Computed values

| Crystal | Symmetry | Case | Method | Remark | Result |
|---|---|---|---|---|---|
| In$_{2}$O$_{3}$ in the amorphous state | - | O atom (bonded to 4 In at 2.17 to 2.37 Å), non-defective cell, melt-quench realization 5 | r2SCAN | such values missed their lab check; a learned potential made the glass | C_Q(¹⁷O) -2.82 MHz; η (EFG) 0.47 |
| interstitially incorporated Zn in amorphous SnO$_{2}$ | - | +2 charge state, Fermi level at the middle of the gap, averaged over supercells using the most stable site in each | DD-PBE0 on r2SCAN geometries | not checked against measurements; a learned potential made the glass | solution energy (atomic Zn reference) -5.53 eV |
| the gas-phase silylation Ni(acac)2 + SiH2Cl2 → Ni(SiHCl2)(acac) + Hacac | - | Hacac: acetylacetone (enol), acac: acetylacetonate | ωB97M-V//ωB97X-D3(BJ) | not checked against measurements; the saddle lies below the separated products; a ground state's spin is unsure | TS enthalpy relative to isolated reactants (triplet surface, T = 298 K) 123.9 kJ/mol |
| 3/4-ML F-covered GaN(0001) (ML = one F per top Ga) | - | reaction Ga(hfac)* + F* + Hhfac(g) → Ga(hfac)2* + HF(g) at a top Ga atom (originally bonded to 3 N and 3 F), 1.40 nm² slab cell | ωB97M-V//r2SCAN+rVV10 | not checked against measurements; a state may be metastable; crowded by its periodic images; the polar slab has an unscreened field | ΔE$_{uptake}$ of the ligand 2.21 eV |
| wurtzite AlN | P63mc | Ga on Al's site next to interstitial N, charge +1, spin 1, about Cs symmetry, nucleus: N with 4 Al at 1.84 to 1.91 Å, 3.63 Å from the atom with the most spin, mean of 2 alike | HSE06 | - | ¹⁴N A-tensor eigenvalue of smallest magnitude 2.12 MHz; intermediate-magnitude principal value of the ¹⁴N hyperfine tensor 2.14 MHz; principal ¹⁴N hyperfine coupling constant of largest magnitude 4.59 MHz; core-polarization correction to the ¹⁴N Fermi-contact hyperfine coupling -0.64 MHz |
| amorphous In-Ga oxide (In:Ga = 2:1) | - | H atom (neighbours Ga at 1.77 Å (which has 4 O), In at 1.88 Å (5 O); nearest O at 2.21 and 2.34 Å) at interstitial H (charge -1; as H on metal; nearest metals Ga at 1.8 Å, In at 1.9 Å, Ga at 2.5 Å, Ga at 2.9 Å and Ga at 3.1 Å) | LAK on r2SCAN geometries | such values missed their lab check, which had only other elements; a learned potential made the glass; usually not the lowest form at this charge; the sign means little, as η is near 1 | ²H NMR quadrupolar coupling parameter C_Q 0.038 MHz; η (EFG) 0.98 |
| reaction of Mo(OH)$_{2}$Cl$_{2}$ with H$_{2}$O to form Mo(OH)$_{3}$Cl and HCl in the gas phase | - | - | PBE0-D3(BJ)//ωB97X-D3(BJ) | the same calculation in ωB97M-V missed its lab check on activation energies; the saddle lies below the separated products | TS enthalpy relative to isolated reactants (triplet surface, T = 298 K) -12.6 kJ/mol |
| one Si atom on free-standing monolayer h-BN with a divacancy | - | - | r2SCAN+rVV10 | barely checked against measurements | adsorption energy E$_{ads}$ at the most favourable site (referenced to the free atom, positive means bound) 9.35 eV |
| B1 magnesium oxide | - | carbon replacing oxygen (C$_{\mathrm{O}}$), total spin moment of 0 μB in the +6 charge state and 1 μB in the +5 charge state | r2SCAN | it has rearranged away from the named sites; one charge is never the lowest (negative U); an unsure charge correction; one charge would lose its carrier to a band; this method missed its lab check | (+5/+6) thermodynamic transition level above the valence band edge -0.92 eV; (+5/+6) thermodynamic transition level below the conduction band edge 6.61 eV |
| Ga-Zn-O in the amorphous phase (Ga:Zn at. ratio 1:1) | - | Zn atom (bonded to 5 O at 1.99 to 2.47 Å), non-defective cell, melt-quench realization 7 | HSE06 on r2SCAN geometries | such values missed their lab check; a learned potential made the glass | zinc-67 quadrupolar coupling C_Q -21.3 MHz |
| oxygen vacancy near the interface of germanium (001) with GeO$_{2}$ | - | 0.6 Å into the amorphous GeO2 from interface 1, total charge 0, reaction: among the atoms of Ge-Ge + HCl, a step that breaks Ge-Ge and O-H and forms Ge-Cl, Ge-O, Ge-H and Ge-O | HISS | one path at one site in one model; may include a change elsewhere in the stack; not checked against measurements | initial-state energy, E$_{IS}$, with the lone neutral site and HCl in the gas phase as the energy zero 1.05 eV; energy change from the isolated neutral site and gaseous HCl to the final state -0.85 eV |
| amorphous In-Ga oxide (In:Ga = 1:1) | - | Ga atom (neighbours O at 1.80, 1.83, 1.84 and 2.00 Å; nearest metal Ga at 2.77 Å; 2.45 Å from the defect) at an O vacancy (charge +2; the missing O was bonded to 1 In and 2 Ga; nearest metals In at 2.2 Å, Ga at 2.4 Å, Ga at 2.8 Å, In at 2.9 Å and In at 3.4 Å) | r2SCAN | such values missed their lab check; a learned potential made the glass; includes a lasting rearrangement of the glass | C_Q(⁷¹Ga) 35.2 MHz; η (EFG) 0.20 |
| In-Ga-O in the amorphous phase (In:Ga at. ratio 3:1) | - | H atom (neighbours In at 1.74 Å (which has 4 O), In at 2.32 Å (5 O); nearest O at 2.40 and 2.62 Å) at an O vacancy holding one H (charge -1; as H on metal; the missing O was bonded to 4 In; nearest metals In at 1.7 Å, In at 2.3 Å, In at 2.4 Å, In at 2.7 Å and In at 3.2 Å) | r2SCAN | such values missed their lab check, which had only other elements; a learned potential made the glass; it may ionize in a larger cell; metals trap two of the electrons, and in HSE06 such forms are almost never as stable as charge +1 | ²H NMR quadrupolar coupling parameter C_Q 0.051 MHz; η (EFG) 0.38 |
| GeS$_{2}$ in the amorphous state | - | reaction S-S + CH3OH → S-OCH3 + H-S of one molecule with one S-S bond, mean from a sample of 3 typical bonds | PBE0-D3(BJ) on r2SCAN+rVV10 geometries | the same calculation in r2SCAN+rVV10 missed its lab check on reaction energies; a learned potential made the glass | energy change on reaction, starting from the free gas and the gas-free glass (negative when favoured) 0.77 eV |
| NH/TiN(111) (1 ML, bulk-continuation N sites) | - | S atom (in CH3O3S, which has no bond to the surface; bonded to 3 O and C) of reacted MeSO3H (split into CH3O3S (with no bond to the surface) and H (on N)), adsorbate coverage of 1.08 per nm² | r2SCAN ΔSCF on r2SCAN+rVV10 geometries | not checked against measurements; an idealized termination; other products may be lower; the hole is probably overscreened in this small cell | core-level S 2p3/2 binding-energy shift (relative to S bonded to 3 O and C in gaseous MeSO3H, after adding the adsorbate-free surface's work function) -4.44 eV; final-state (screening) part of the S 2p3/2 shift (relative to S bonded to 3 O and C in gaseous MeSO3H, after adding the adsorbate-free surface's work function) -1.58 eV |
| hydroxyl-terminated bixbyite Y$_{2}$O$_{3}$(111) with 3.1 bridging OH groups per square nanometer | - | Cl atom (in Cl3Hf; bonded to Hf, and to Y of the surface; one of 2 alike) of reacted HfCl4 (split into Cl3Hf (on O and Y) and Cl (on Y)), adsorbate coverage of 0.52 per nm² | r2SCAN ΔSCF on r2SCAN+rVV10 geometries | not checked against measurements; other products may be lower | Cl 2p3/2 core-level shift (CLS) from the line of Cl bound to Hf in gas-phase HfCl$_{4}$ -3.99 eV; initial-state contribution to the chlorine 2p3/2 chemical shift from chlorine bonded to hafnium in HfCl$_{4}$ vapour -2.96 eV; final-state contribution to the Cl 2p3/2 core-level shift relative to Cl bonded to Hf in gas-phase HfCl$_{4}$ -1.03 eV |
| gaseous Mo(MeCp)(CO) | - | name: carbonyl(methylcyclopentadienyl)molybdenum | G0W0@ωB97X-D3(BJ)//ωB97X-D3(BJ) | not checked against measurements; a ground state's spin is unsure | ionization energy of occupied level 7, counted from the highest, degenerate levels grouped 12.5 eV; ionization energy of occupied level 8, counted from the highest, degenerate levels grouped 13.0 eV; ionization energy of occupied level 9, counted from the highest, degenerate levels grouped 13.4 eV; ionization energy of occupied level 10, counted from the highest, degenerate levels grouped 13.6 eV; ionization energy of occupied level 11, counted from the highest, degenerate levels grouped 13.7 eV; ionization energy of occupied level 12, counted from the highest, degenerate levels grouped 13.8 eV |
| aluminum antimonide | F$\bar{4}$3m | Al primary knock-on atom (PKA), 7.57 eV PKA bonded to 4 Sb, 144-atom supercell, 0 K, recoil along [0.34 0.92 -1], 49° from the direction to a bonded neighbor, impact parameter 1.1 Å relative to the Al atom 4.2 Å ahead, single trajectory | r2SCAN molecular dynamics | - | elapsed time t at peak PE 170.9 fs; PKA displacement magnitude Δr at maximum E$_{pot}$ 4.73 Å; minimum Al–Al distance reached in the cell 2.58 Å; shortest Al-Sb interatomic distance in the supercell during the trajectory 2.22 Å; minimum Sb–Sb distance reached in the cell 3.44 Å |
| Cl-substituted rutile GeO$_{2}$(110) (initially bare, 0.9 O/nm² replaced, 2 Cl per O) | - | 1.07 nm² slab cell | RPBE//r2SCAN+rVV10 | sensitive to the slab's thickness | ΔE$_{vac}$ vs. the unmodified surface (referenced to the potential deep in the slab) 0.04 eV |
| the reaction Rh(MeCp)(chd)* → Rh(chd)* + (MeCp)* on Rh(211) | - | chd: 1,3-cyclohexadiene | optB88-vdW//rev-vdW-DF2 | the same calculation in rev-vdW-DF2 missed its lab check; an adsorbate's ring lies on the surface, and has nearly left its metal; no saddle, as the path falls straight to the products | activation energy along the proposed path, from the adsorbed reactant 0.12 eV |
| In-Ga-O in the amorphous phase (In:Ga at. ratio 1:5) | - | Ga atom (bonded to 5 O at 1.86 to 2.09 Å), non-defective cell, melt-quench realization 4 | r2SCAN | such values missed their lab check; a learned potential made the glass | C_Q(⁷¹Ga) -13.5 MHz; η (EFG) 0.74 |
| bare monoclinic WO3(001) | - | reaction InMe3 → InMe2* + Me* (dissociative adsorption), 1.08 nm² cell | RPBE//r2SCAN+rVV10 | r2SCAN+rVV10 missed its lab check on barriers; a higher saddle may lie on the way; a lower path may exist; the saddle covers only a later part of the step | forward barrier from the beginning of the reaction path 0.62 eV; TS energy vs. separated reactants 1.17 eV; effective energy barrier (largest climb from any state to any later state on the path) 1.20 eV |
| amorphous In-Ga-Zn oxide (In:Ga:Zn = 1:1:4) | - | Zn atom (bonded to 4 O; 2.50 Å from the defect) at interstitial H (charge -1; as a hydroxyl; nearest metals Zn at 2.5 Å, Zn at 2.5 Å, Zn at 2.5 Å, Zn at 2.8 Å and Ga at 3.2 Å) | r2SCAN | not checked against measurements; a learned potential made the glass; it may ionize in a larger cell; metals trap two of the electrons, and in HSE06 such forms are almost never as stable as charge +1; without the cell's charged background, about 0.2 eV higher per unit of positive charge; with the core hole its sign may differ | initial-state zinc 1s core-electron binding energy minus its mean value in the film without defects -0.12 eV; initial-state ΔBE(Zn 1s) vs. the same atom without the defect 0.29 eV |
| surface-fluorinated α-Al$_{2}$O$_{3}$(0001), 10.2 F nm⁻² | - | ligand transfer F* + GaCl3 → Cl* + GaFCl2, which hands Cl to a top Al atom (originally bonded to 2 O and 2 F), 1.37 nm² slab cell | transition-state theory on ωB97M-V//r2SCAN+rVV10 | r2SCAN+rVV10 missed its lab check on barriers; a higher saddle may lie on the way; the products lie above the transition state; the starting site has a lower form | log10 of the surface reaction rate constant in s⁻¹ at 150 °C, from the adsorbed state 7.4; log10 of the surface reaction rate constant in s⁻¹ at 250 °C, from the adsorbed state 8.3; log10 of the surface reaction rate constant in s⁻¹ at 350 °C, from the adsorbed state 9.0 |
| OH/NH-terminated β-Si$_{3}$N$_{4}$(0001) (6.0 OH/nm², 6.0 NH/nm²) | - | etch step (*N)2SiF2 + HF(g) + NH3(g) → (*N)SiF3 + *NH + NH3(g) (HF breaking the Si-N back bond, with NH3 as the proton's relay; once the site has reacted with 1 HF; the site also has a dative bond to *NH2), A$_{cell}$ = 1.50 nm² | r2SCAN+rVV10 | a proton is already shared or passed in the adsorbed state; the surface is metastable, as it has a lower form | ΔE$_{ZPE}$ (coadsorption of both molecules, before reaction) 0.21 eV |
| Dy2O3 | Ia-3 | Nb on Dy's site, on the 8a site with 6 O neighbours at a mean 2.28 Å | HSE06 | less sure for a partly filled d or f shell; the host's gap may be too narrow | (+1/+2) thermodynamic transition level above the valence band edge 3.60 eV; (+1/+2) thermodynamic transition level below the conduction band edge 1.86 eV; (0/+1) thermodynamic transition level above the valence band edge 4.53 eV; (0/+1) thermodynamic transition level below the conduction band edge 0.93 eV; (-1/0) thermodynamic transition level above the valence band edge 5.15 eV; (-1/0) thermodynamic transition level below the conduction band edge 0.32 eV |
| m-hafnium oxide | - | niobium replacing hafnium paired with yttrium replacing hafnium (Nb$_{\mathrm{Hf}}$–Y$_{\mathrm{Hf}}$), charge +1, spin 1/2, about C1 symmetry, nucleus: Y with 7 O at 2.16 to 2.37 Å, part of the defect, 2.37 Å from the atom with the most spin | DD-PBE0 on HSE06 geometries | - | Voronoi atomic spin population ρ -0.004 electrons |
| SiH$_{2}$I$_{2}$(a) → SiHI$_{2}$(a) + H(a) on Si-terminated t-MoSi$_{2}$(112) predosed to a coverage of 6.5 Br atoms/nm² | - | slab cell with a surface area of 1.24 nm² | RPBE//rev-vdW-DF2 | the layer has a lower arrangement that the search missed; the surface itself rearranges; the layer rearranges into a higher form than its reference, and a lower one may exist; it binds differently on the clean surface | E$_{TS}$(covered) − E$_{TS}$(clean), both relative to the gas phase 2.31 eV |
| N adatom on freestanding monolayer 1T-ZrS$_{2}$ | - | - | r2SCAN+rVV10 | the same atoms are lower as another defect; not checked against measurements | E$_{f}$(q = 0), N$_{2}$ gas reference 2.93 eV |
| gas-phase dissociation Si(OMe)3(Me-amd)⁺ → Si(OMe)3 + Me-amd⁺ (rearranged) | - | Me-amd: N,N'-dimethylacetamidinato | ωB97M-V//ωB97X-D3(BJ) | not checked against measurements | reaction energy for dissociation at 0 K 5.13 eV |
| aqueous cleavage of the Si-O bond of Si(C$_{2}$H$_{5}$)(CH$_{3}$)$_{2}$-OSiH$_{3}$ (a cluster model of a silylated oxide or low-k film) by F⁻ | - | associative attack at 1 molar etchant, with 3 more water molecules included explicitly | ωB97M-V/SMD//B3LYP-D4 | this method missed its lab check | gas-phase electronic contribution to ΔG‡ at 25 °C -30.1 kJ/mol; contribution of implicit solvation to the free energy of activation at 25 °C 46.4 kJ/mol; zero-point energy contribution to the Gibbs free energy of activation at 25 °C 12.1 kJ/mol; finite-temperature enthalpy correction to the Gibbs free energy barrier (without ZPVE) at 25 °C -3.2 kJ/mol; ΔG‡ − ΔH‡ at 25 °C (entropic term, −TΔS‡) 63.7 kJ/mol |
| MoO$_{2}$Br$_{2}$ adsorbed on the Mo(321) surface precovered with 5.4 × 10^14 Si atoms/cm² | - | slab cell with a surface area of 1.11 nm² | rev-vdW-DF2 | it may split as it lands | maximum Mo-O bond length within the adsorbate 2.16 Å |